Calculated properties

Task: estimate the r²SCAN on HSE06 geometries result for a zirconium–germanium defect pair (Zr_Si–Ge_Si) in α-quartz SiO2 (P3221) (charge -1, spin 1/2, about C1 symmetry, nucleus: O with 2 Si at 1.61 to 1.62 Å, 3.2 Å from the atom with the most spin) (remark: a lower, rearranged state exists; in a test radical the isotropic part was over 25% off the all-electron value).
Answer: isotropic part of the ¹⁷O hyperfine tensor -10.7 MHz and A_dip(¹⁷O) (A∥ = A_iso + 2A_dip) -1.25 MHz

Task: estimate the HSE06 on r²SCAN geometries result for a Zn atom (bonded to 4 O and 1 H; to 5 O without the defect; 2.00 Å from the defect) at an O vacancy holding one H (charge -1; as H on metal; the missing O was bonded to 2 Ga and 1 Zn; nearest metals Ga at 1.7 Å, Zn at 2.0 Å, Ga at 2.5 Å, Zn at 3.0 Å and Ga at 3.1 Å) in amorphous Ga-Zn oxide (Ga:Zn = 2:1) (remark: such values missed their lab check; a learned potential made the glass; metals trap two of the electrons).
Answer: zinc-67 quadrupolar coupling C_Q 33.1 MHz

Task: estimate the RPBE on r²SCAN geometries result for the recoil ejection of HfCl4 from the surface of a-HfO2 with each replaced O exchanged for 2 Cl, 2.5 per nm², starting from the bare surface (collective kick of the HfCl4 unit (shared ligands in) along the surface normal, outward, 2 Hf–O and 4 Cl–Hf bonds to the surface, Hf at −2.38 Å relative to the highest atom, 1.19 nm² cell, 0 K) (remark: not checked against measurements; a learned potential made the glass).
Answer: E_removal (neutral HfCl4 to infinite separation, unrelaxed) 11.37 eV

Q: What does harmonic transition-state theory on optB88-vdW//rev-vdW-DF2 give for *MoCl5 + *Si → *MoCl4 + *SiCl on MoSi2(110), tetragonal, Mo/Si-terminated (remark: the same calculation in rev-vdW-DF2 missed its lab check on barriers)?
A: The base-10 logarithm of the per-site forward rate constant in s⁻¹ at 200 °C and unit coverages is 5.4, the base-10 logarithm of the per-site forward rate constant in s⁻¹ at 300 °C and unit coverages is 6.7, the base-10 logarithm of the per-site forward rate constant in s⁻¹ at 400 °C and unit coverages is 7.7 and the lg(k_rev/s⁻¹) at 300 °C, site-normalised, unit coverages is 5.1.

Task: estimate the r²SCAN+rVV10 result for a 5-atom Fe cluster on β-Si3N4(10-10) with 4.5 NH2 and 4.5 NH per nm² (most favorable adsorption geometry found, cluster unreacted with the surface) (remark: this method missed its lab check; may include a change of the surface itself; rests on an intact structure that is metastable against reacting with the surface).
Answer: energy per atom to break the cluster up completely into isolated adatoms on the surface 1.51 eV

Task: estimate the r2SCAN result for F_O in a-InGaZnO4 (where the host O had one 1.97 Å bond to Zn and three bonds to In of 2.06, 2.20 and 2.21 Å) (remark: a learned potential made the glass; not checked against measurements; one site in one model).
Answer: Fermi level, counted upwards from the conduction band minimum, at which the ion takes two electrons and parts into a neutral O vacancy and a distant ion (charge +1) 0.24 eV

Task: estimate the PBEsol ΔSCF on r²SCAN+rVV10 geometries result for an O atom (in CO; bonded to C; one of 2 alike) of the adsorbed product of the step W(CO)5* → W(CO)4* + CO* (earlier: W(CO)6 dissociates at its bond to CO) on bare Cu(111) (coverage 1.14 per nm²) (remark: its lab check passed, but had no case like this; the product may have lower forms).
Answer: O 1s core-level binding energy (CLBE, Fermi-level reference, aligned to one measured peak) 531.43 eV

Q: What does r²SCAN+rVV10 give for a neutral Ge atom on Ga's site in bare GaAs(111)B-(2×2) (1.66 nm² simulation cell) (remark: a structure isn't fully relaxed)?
A: The mean host–Ge bond length, layer 4 is 2.49 Å.

Task: estimate the HSE06 result for P on Si's site next to P on Si's site in HfSiO4 (I41/amd) (charge -1, spin 1/2, about C1 symmetry, nucleus: Hf with 8 O at 2.11 to 2.34 Å, 3.78 Å from the atom with the most spin) (remark: this charge is never the stable one; the isotropic part lacks core polarization).
Answer: isotropic component of the ¹⁷⁷Hf hyperfine tensor 13.5 MHz and dipolar ¹⁷⁷Hf hyperfine coupling constant T (A∥ = a_iso + 2T) 1.12 MHz

Task: estimate the r²SCAN on HSE06 geometries result for Al on Si's site next to C on Si's site in 3C-SiC (F-43m) (3C polytype, charge 0, spin 1/2, about Cs symmetry, nucleus: C with 1 C at 1.69 Å and 3 Si at 1.92 to 1.93 Å, 2.6 Å from the atom with the most spin) (remark: in a test radical the isotropic part was over 25% off the all-electron value).
Answer: ¹³C Fermi contact term a 27.5 MHz and axial component b of the carbon-13 hyperfine tensor (A∥ = a + 2b) 6.13 MHz

Task: estimate the harmonic transition-state theory on rev-vdW-DF2 result for the reaction Rh(CH2CHCHCH2)(Cp)* + O* → Rh(CH2CHCHCH)(Cp)* + OH* on Rh(111) precovered with 10.2 O per nm² (periodic surface cell of 1.57 square nanometres) (remark: this method missed its lab check on clean surfaces' barriers; an adsorbate's ring lies on the surface, and has nearly left its metal; only an estimate, as no saddle converged; may be too fast, as any rise to the separated fragments isn't counted).
Answer: base-10 logarithm of the per-site forward rate constant in s⁻¹ at 200 °C and unit coverages -0.7, base-10 logarithm of the per-site forward rate constant in s⁻¹ at 300 °C and unit coverages 2.1 and base-10 logarithm of the per-site forward rate constant in s⁻¹ at 400 °C and unit coverages 4.0

Q: What does HSE06 on r²SCAN geometries give for an O atom (bonded to 2 In and 1 Zn; 3.65 Å from the defect) at interstitial H (charge +1; as a hydroxyl; nearest metals In at 2.5 Å, Ga at 2.5 Å, Zn at 2.9 Å, In at 2.9 Å and In at 3.1 Å) in amorphous In-Ga-Zn oxide (In:Ga:Zn = 5:1:3) (remark: such values missed their lab check; a learned potential made the glass; includes a lasting rearrangement of the glass)?
A: The C_Q(¹⁷O) is 6.01 MHz.

Task: estimate the r²SCAN+rVV10 result for trimethylgallium (TMG) on pristine ZrN(100) (coverage 0.73 × 10¹⁴ cm⁻², molecular state) (remark: this method missed its lab check).
Answer: adsorption energy E_ads (negative = exothermic) -1.97 eV

Q: What does r2SCAN give for nickel substituting for tin (Ni_Sn) in rutile SnO2 (most stable geometry for each charge state) (remark: the supercell may bias an open shell's anisotropy; not checked against measurements)?
A: The lowest principal value of the elastic dipole tensor for q = -2, E_F = E_VBM (positive = expansive) is -0.8 eV, the middle of the three eigenvalues of the elastic dipole P, charge state q = -2, Fermi level pinned at the VBM, P > 0 for expansion is -0.5 eV and the largest principal value of the elastic dipole tensor in charge state -2 with the Fermi level at the VBM (positive for lattice expansion) is 3.1 eV.

Q: What does r2SCAN give for an O atom (bonded to 2 Ga and 1 Zn; to 1 In, 2 Ga and 1 Zn without the defect; 2.59 Å from the defect) at interstitial H (charge -1; as a hydroxyl; nearest metals Zn at 2.4 Å, Ga at 2.5 Å, In at 2.6 Å, Zn at 2.7 Å and Zn at 2.7 Å) in amorphous InGaZnO_x (In/Ga/Zn molar ratio 1/4/1) (remark: such values missed their lab check; a learned potential made the glass; it may ionize in a larger cell; metals trap two of the electrons, and in HSE06 such forms are almost never as stable as charge +1)?
A: The C_Q(¹⁷O) is 1.63 MHz and the EFG asymmetry parameter η is 0.63.

Q: What does r2SCAN give for a fluorine interstitial (F_i) in cubic Nb (Im-3m) (P_F2 = 1 bar, solid solution only, compounds not considered) (remark: not checked against measurements; beyond the dilute limit, so only a formal value)?
A: The log10 of the fluorine solubility (atoms per host atom) at 100 °C is 27.7, the log10 of the fluorine solubility (atoms per host atom) at 400 °C is 13.8 and the log10 of the fluorine solubility (atoms per host atom) at 800 °C is 7.4.

Q: What does r²SCAN-D4/SMD//B3LYP-D4 give for the aqueous cleavage of the Si-C bond of SiF3-CH2Si(OH)3 (a cluster model of SiC or SiCO) by OH⁻ (3 further explicit waters, etchant at 1 mol/L, associative path) (remark: this method missed its lab check; the change with temperature is unreliable)?
A: The log10 of the pseudo-first-order Eyring rate constant per bond in s⁻¹ at 80 °C and 1 mol/L etchant is -6.1.

Task: estimate the r2SCAN result for Co in place of Al at the RuAl(110) / TiN(111) (N-terminated) coincidence interface (most compressed Al site, solute density 1/1.64 nm⁻², coincidence cell 13:21, twist 11.3°, ε(TiN) = 1.7%, -1.2%) (remark: not checked against measurements; an idealized interface, with no sites tried inside the TiN).
Answer: ΔE_seg from a substitutional site in bulk RuAl (negative = attractive) 0.14 eV

Task: estimate the rev-vdW-DF2 result for the band of the Ga-Cl stretch of Cl bonded to Ga (3 modes per cell) on GaN(0001), with three Cl for every four top Ga atoms (slab model with a cell area of 1.0 nm²) (remark: not checked against measurements; the slab has an unscreened polarization field; less sure, as it couples to atoms that were held).
Answer: infrared intensity I_⊥ (per cell, field perpendicular to the surface plane) 39 km/mol

Task: estimate the PBEsol ΔSCF on r²SCAN+rVV10 geometries result for a surface Co atom (bonded to 9 Co, and to Cl and Al of the adsorbate; level with the adsorbate-free surface's top heavy atom) beside intact adsorbed AlMe2Cl on bare Co(0001) (coverage 1.19 per nm²) (remark: its lab check passed, but had no case like this; partly dissociated, with a bond stretched by over 18%; at best metastable, as a reacted form is lower; about the mean of a spin-split line).
Answer: Co 2p3/2 core-level shift with respect to the substrate line -0.17 eV

Q: What does optB88-vdW//rev-vdW-DF2 give for the reaction Ni(acac)2* → Ni(acac)* + acac* on Ni/Si-terminated NiSi(111) precovered with 2.6 N(CH3)2 per nm² (1.54 nm² cell, acac: acetylacetonate) (remark: the same calculation in rev-vdW-DF2 missed its lab check on clean surfaces' barriers; the layer rearranges into a higher form than its reference, and a lower one may exist; a lower path may have been missed; any barrier to entering the layer is left out; DFT didn't follow the whole path)?
A: The apparent activation energy relative to the gas-phase reactant is -1.34 eV.

Q: What does RPBE//rev-vdW-DF2 give for MoO2(acac)2 on O-precovered Mo(321) (7.8 O per nm²) (1.67 nm² cell, acac: acetylacetonate) (remark: the same calculation in rev-vdW-DF2 missed its lab check on clean surfaces; an adsorbed state may be short-lived; it binds differently on the clean surface)?
A: The adsorption energy difference from the bare surface (positive if weaker) is 2.71 eV.

Task: estimate the LAK on r²SCAN geometries result for an O atom (bonded to 2 In, 1 Ga and 1 Zn; 3.36 Å from the defect) at interstitial H (charge +1; as a hydroxyl; nearest metals Ga at 2.4 Å, Zn at 2.4 Å, Ga at 2.9 Å, Zn at 3.0 Å and In at 3.3 Å) in amorphous In-Ga-Zn oxide (In:Ga:Zn = 2:1:2) (remark: such values missed their lab check; a learned potential made the glass).
Answer: C_Q(¹⁷O) -2.42 MHz

Q: What does B3LYP-D4/C-PCM with 12 explicit outer waters give for [Rh(C6H5N3)(OH)(H2O)4]²⁺(aq) (octahedral, singlet, ligand bound by 1 ring N, protonated at ring N; ligand, in any protonation state: benzotriazole)?
A: The mean rhodium–ring nitrogen bond length is 2.012 Å, the mean Rh–O(hydroxido) bond length is 2.010 Å, the mean rhodium–oxygen distance for inner-sphere water ligands is 2.074 Å, the number of hydrogen bonds donated to outer-sphere water molecules is 9 and the number of H-bonds accepted from outer-shell waters is 4.

Task: estimate the DD-RSH-CAM result for rhenium substituting for aluminum (Re_Al) in MgAl2O4 spinel (Fd-3m) (remark: spin-orbit coupling matters here, and is left out; less sure for a partly filled d or f shell; the host's gap may be too wide).
Answer: (0/-) acceptor level above the valence band 7.31 eV, (0/-) acceptor level below the conduction band 1.92 eV, (-/2-) double acceptor level above the valence band 8.49 eV and (-/2-) double acceptor level below the conduction band 0.74 eV

Q: What does r²SCAN with semicore states give for a Ga atom (bonded to 4 O at 1.85 to 1.87 Å) in amorphous In-Ga oxide (In:Ga = 1:1) (defect-free, quenched sample 5) (remark: such values missed their lab check; a learned potential made the glass; the sign means little, as η is near 1)?
A: The quadrupole interaction constant C_Q of the ⁷¹Ga nucleus is -11.5 MHz.

Task: estimate the LAK on r²SCAN geometries result for an In atom (bonded to 6 O at 2.09 to 2.38 Å) in amorphous In-Zn oxide (In:Zn = 5:1) (defect-free, quenched sample 6) (remark: such values missed their lab check, which had only other elements; a learned potential made the glass).
Answer: ¹¹⁵In quadrupolar coupling constant C_Q 289 MHz

Q: What does r²SCAN on r²SCAN+rVV10 geometries give for a surface Pt atom (bonded to 2 H and 9 Pt; 0.1 Å above the adsorbate-free surface's top heavy atom; one of 3 alike) beside reacted trisilylamine (split into H3NSi3 (on Pt) and 6 × H (on Pt)) on Pt(111) (clean surface) (adsorbed at an areal density of 0.94/nm²) (remark: other products may be lower)?
A: The Bader charge on Pt in the ground state is -0.04 e and the QTAIM charge of Pt in the presence of the core hole, including the hole's charge is 0.03 e.

Q: What does HSE06 on r²SCAN geometries give for cubic SrTiO3 (Pm-3m) doped with Zr on 6.25% of the Ti sites (1.0×10²¹ cm⁻³) (periodically repeated neutral dopants, lattice constants fixed at the undoped r2SCAN values, no SOC) (remark: not checked against measurements; forms that distort the whole host were lower)?
A: The doping-induced valence band edge shift (aligned at the host cores) is -0.027 eV, the Bloch character retained by the valence band edge is 100 %, the zirconium character of the valence band edge is 0.0 %, the change in CBM energy due to doping, with the host atom cores as reference is 0.045 eV, the unfolded spectral weight of the conduction band minimum is 90 % and the Zr contribution to the conduction band minimum is 1.0 %.

Q: What does TASK on r²SCAN geometries give for the F-43m InAs host with manganese incorporated at 3.12% of the indium lattice positions (5.6×10²⁰ cm⁻³) (ordered neutral dopants, r2SCAN+rVV10 lattice parameters of the pristine host, spin-orbit coupling neglected) (remark: the same calculation in HSE06 missed its lab check)?
A: The theoretical Δ(E_C − E_V) on doping for the host-like band edges is 0.044 eV.

Task: estimate the r²SCAN+rVV10 result for the etch step (*Ge)GeF3 + HF(g) → *GeH + GeF4(g) (HF breaking the last Ge-Ge back bond; once the site has reacted with 2 F2) on Si0.5Ge0.5(100)-(2×1) with one F per dimer atom (in-plane supercell area: 1.22 nm2) (remark: one random arrangement of the alloy).
Answer: difference in zero-point energy between the transition state and the adsorbed state (TS minus adsorbed) -0.13 eV, ZPVE correction to the saddle-point energy relative to isolated reactants -0.06 eV, ZPE correction to E_ads before reaction 0.07 eV and change in zero-point energy from the separated reactants to the separated products 0.00 eV

Task: estimate the RPBE//r²SCAN+rVV10 result for the reaction BH3(g) → BH2* + H* (dissociative adsorption) at the two atoms of one dimer (bare Si and bare Si) on otherwise H-covered Si(001) with a (2×1) reconstruction (2.36 nm² simulation cell) (remark: r2SCAN+rVV10 missed its lab check on barriers; a higher saddle may lie on the way; the saddle covers only a later part of the step; the saddle covers only part of the step).
Answer: activation energy of the reverse reaction 0.07 eV